Calculated properties

With HSE06 hybrid DFT, we obtain for an O vacancy with added F near the interface of SiO2 on the polar faces of GaN (1.2 Å into the amorphous SiO2 from interface 1, the Ga face, (0001), of GaN against SiO2) (remark: one site in one model; not checked against measurements) a passivation reaction energy (negative if exothermic) exchanging atoms with F2 molecules (Fermi level at mid-gap of GaN) of -4.70 eV and a passivation reaction energy (negative if exothermic) from HF, releasing 1/2 H2 (Fermi level at mid-gap of GaN) of -1.80 eV.
Calculations on C on Si's site with added F near the interface of nitrided SiO2 on the polar faces of 4H-SiC (interface 1 of nitrided SiO2 on Si-face 4H-SiC (0001), 0.7 Å into the 4H-SiC) with HSE06 hybrid DFT (remark: one site in one model; not checked against measurements) yield a passivation reaction energy (negative if exothermic) exchanging atoms with F2 molecules (Fermi level at mid-gap of 4H-SiC) of -4.04 eV and a passivation reaction energy (negative if exothermic) from HF, releasing 1/2 H2 (Fermi level at mid-gap of 4H-SiC) of -1.13 eV.